{"compound": "Li2Nb2O3Te3", "space_group": "R3", "method": "DFT-PBEsol", "density [g/cm³]": 5.756, "mean distance to the nearest neighbour [Å]": 2.248, "lattice constant a [Å]": 5.860, "lattice constant c [Å]": 18.35, "mean distance from the Te site to its 4 nearest neighbours [Å]": 2.840}
{"compound": "SnZn2SiO6", "space_group": "No. 146", "method": "DFT-PBEsol", "density [g/cm³]": 6.105, "mean distance to the nearest neighbour [Å]": 1.878, "lattice constant a [Å]": 5.073, "lattice constant c [Å]": 13.68, "mean distance from the Sn site to its 6 nearest neighbours [Å]": 2.062}
{"compound": "PdAg4", "space_group": "No. 68", "method": "DFT-PBE", "density [g/cm³]": 9.214, "mean distance to the nearest neighbour [Å]": 2.713, "lattice constant a [Å]": 5.563, "lattice constant b [Å]": 12.60, "lattice constant c [Å]": 5.533, "mean distance from the Pd site to its 4 nearest neighbours [Å]": 2.713}
{"compound": "CrWO6", "space_group": "No. 85", "method": "DFT-PBE", "density [g/cm³]": 4.852, "mean distance to the nearest neighbour [Å]": 1.726, "lattice constant a [Å]": 4.968, "lattice constant c [Å]": 9.203, "mean distance from the Cr site to its 5 nearest neighbours [Å]": 1.757}
{"compound": "HfZr3S8", "space_group": "C222", "method": "DFT-r2SCAN", "density [g/cm³]": 4.104, "mean distance to the nearest neighbour [Å]": 2.530, "lattice constant a [Å]": 7.163, "lattice constant b [Å]": 11.18, "lattice constant c [Å]": 7.163, "mean distance from the S site to its 3 nearest neighbours [Å]": 2.542}
{"compound": "InSe", "space_group": "I4/mcm", "method": "DFT-r2SCAN", "density [g/cm³]": 5.682, "mean distance to the nearest neighbour [Å]": 2.819, "lattice constant a [Å]": 8.149, "lattice constant c [Å]": 6.822, "mean distance from the Se site to its 2 nearest neighbours [Å]": 2.621, "experimental value": "InSe (phase not stated): density 5.55 g/cm³"}
{"compound": "AlScInN3", "space_group": "No. 156", "method": "DFT-r2SCAN", "density [g/cm³]": 5.860, "mean distance to the nearest neighbour [Å]": 2.178, "lattice constant a [Å]": 3.129, "lattice constant c [Å]": 7.645, "mean distance from the In site to its 6 nearest neighbours [Å]": 2.294}
{"compound": "TiZrS4", "space_group": "No. 4", "method": "DFT-PBE", "density [g/cm³]": 3.804, "mean distance to the nearest neighbour [Å]": 2.451, "lattice constant a [Å]": 6.038, "lattice constant b [Å]": 6.205, "lattice constant c [Å]": 6.315, "β of the conventional cell [°]": 99.41}
{"compound": "Zr7NbC4", "space_group": "R3m", "method": "DFT-PBE", "density [g/cm³]": 6.378, "mean distance to the nearest neighbour [Å]": 2.243, "lattice constant a [Å]": 6.584, "lattice constant c [Å]": 16.22, "mean distance from the Zr site to its 3 nearest neighbours [Å]": 2.291}
{"compound": "NbTa2C3", "space_group": "No. 187", "method": "DFT-r2SCAN", "density [g/cm³]": 10.35, "mean distance to the nearest neighbour [Å]": 2.144, "lattice constant a [Å]": 3.713, "lattice constant c [Å]": 13.19, "mean distance from the C site to its 4 nearest neighbours [Å]": 2.157}
{"compound": "Hf2S3Se", "space_group": "P3m1", "method": "PBE+D3(BJ)", "density [g/cm³]": 6.605, "mean distance to the nearest neighbour [Å]": 2.563, "lattice constant a [Å]": 3.634, "mean distance from the Hf site to its 6 nearest neighbours [Å]": 2.574}
{"compound": "HfZrV2Si4", "space_group": "Pm", "method": "DFT (LDA)", "density [g/cm³]": 6.889, "mean distance to the nearest neighbour [Å]": 2.468, "lattice constant a [Å]": 5.003, "lattice constant b [Å]": 3.654, "lattice constant c [Å]": 6.382, "β of the conventional cell [°]": 90.15}
{"compound": "TaSi4C5", "space_group": "No. 160", "method": "DFT-PBEsol", "density [g/cm³]": 5.277, "mean distance to the nearest neighbour [Å]": 1.912, "lattice constant a [Å]": 3.134, "lattice constant c [Å]": 39.20, "mean distance from the Ta site to its 4 nearest neighbours [Å]": 2.059}
{"compound": "SiGe", "space_group": "C2/c", "method": "DFT-PBEsol", "density [g/cm³]": 3.900, "mean distance to the nearest neighbour [Å]": 2.381, "lattice constant a [Å]": 7.858, "lattice constant b [Å]": 7.858, "lattice constant c [Å]": 6.800, "β of the conventional cell [°]": 125.2}
{"compound": "FePb2I6", "space_group": "No. 225", "method": "DFT (LDA)", "density [g/cm³]": 7.514, "mean distance to the nearest neighbour [Å]": 2.753, "lattice constant a [Å]": 10.29, "mean distance from the Pb site to its 12 nearest neighbours [Å]": 3.638}
{"compound": "MgZn2O3", "space_group": "Cm", "method": "DFT-PBEsol", "density [g/cm³]": 4.742, "mean distance to the nearest neighbour [Å]": 1.969, "lattice constant a [Å]": 16.74, "lattice constant b [Å]": 3.235, "lattice constant c [Å]": 5.565, "β of the conventional cell [°]": 109.3}
{"compound": "GePb2C2", "space_group": "R3m", "method": "DFT-PBEsol", "density [g/cm³]": 9.278, "mean distance to the nearest neighbour [Å]": 2.206, "lattice constant a [Å]": 3.415, "lattice constant c [Å]": 54.33, "mean distance from the Pb site to its first shell of neighbours [Å]": 2.604}
{"compound": "CdSiP2 (cadmium silicon diphosphide)", "space_group": "No. 122", "method": "DFT-PBEsol", "density [g/cm³]": 4.020, "mean distance to the nearest neighbour [Å]": 2.325, "lattice constant a [Å]": 5.644, "lattice constant c [Å]": 10.50, "mean distance from the P site to its 4 nearest neighbours [Å]": 2.396, "experimental value": "density 4 g/cm³ (chalcopyrite), a = 5.678, c = 10.431 Å (chalcopyrite, 298 K)"}
{"compound": "CdSnO2", "space_group": "No. 74", "method": "rev-vdW-DF2", "density [g/cm³]": 6.286, "mean distance to the nearest neighbour [Å]": 2.216, "lattice constant a [Å]": 5.555, "lattice constant b [Å]": 5.843, "lattice constant c [Å]": 8.567, "mean distance from the Cd site to its 4 nearest neighbours [Å]": 2.259}
{"compound": "SiC (carborundum)", "space_group": "No. 15", "method": "DFT-PBE", "density [g/cm³]": 3.035, "mean distance to the nearest neighbour [Å]": 1.784, "lattice constant a [Å]": 6.433, "lattice constant b [Å]": 6.463, "lattice constant c [Å]": 5.270, "β of the conventional cell [°]": 126.8, "experimental value": "SiC (alpha, wurtzite, P63mc): density 3.21 g/cm³ (300 K)"}
{"compound": "ZrCrMnOs", "space_group": "I-4m2", "method": "DFT-PBE", "density [g/cm³]": 10.95, "mean distance to the nearest neighbour [Å]": 2.675, "lattice constant a [Å]": 4.378, "lattice constant c [Å]": 6.147, "mean distance from the Cr site to its 8 nearest neighbours [Å]": 2.675}
{"compound": "BiAgO2", "space_group": "No. 99", "method": "PBE+D3(BJ)", "density [g/cm³]": 9.525, "mean distance to the nearest neighbour [Å]": 2.293, "lattice constant a [Å]": 4.080, "lattice constant c [Å]": 3.653, "mean distance from the Ag site to its 4 nearest neighbours [Å]": 2.342}
{"compound": "Sn2ZrBa3O9", "space_group": "No. 123", "method": "DFT-PBEsol", "density [g/cm³]": 6.891, "mean distance to the nearest neighbour [Å]": 2.234, "lattice constant a [Å]": 4.150, "lattice constant c [Å]": 12.38, "mean distance from the Ba site to its first shell of neighbours [Å]": 2.921}
{"compound": "MgPbSe2", "space_group": "R3m", "method": "DFT (LDA)", "density [g/cm³]": 5.314, "mean distance to the nearest neighbour [Å]": 2.626, "lattice constant a [Å]": 4.205, "lattice constant c [Å]": 23.84, "mean distance from the Pb site to its 4 nearest neighbours [Å]": 2.909}